DFT results

a bilayer of α-In2Se3 (fourfold side down) on α-In2Se3 (fourfold side up) sliding from AcBbA BcCaB to AcBbA CaAbC stacking, sites lettered from the bottom, anions in capitals / LDA (remark: not checked against measurements; a layer's own planes slip at some shifts, so it may keep its form only by symmetry) / lattice constant (fixed at the lone layer's): 3.982 Å / change in the electrostatic potential step (vacuum above minus below): 27.4 mV / switchable 2D polarization (half the magnitude of the change in the vertical dipole per area): 0.121 pC/m / peak interlayer shear stress: 342 MPa